First-principles data

(0001) Ti5Ta7C8 surface (space group R3m) by r²SCAN => surface energy per unit area 3.02 J m⁻²
V2O5 (vanadia) (space group P4), (100) surface plane by r²SCAN+rVV10 => surface energy per unit area 0.88 J m⁻²
(110) Cs2RbHf3Ge3SbO16 surface (space group Cmc21) by r²SCAN => surface energy per unit area 0.77 J m⁻²
(11-2) HfZrCu surface (space group C2/m) by r²SCAN => surface energy per unit area 1.96 J m⁻²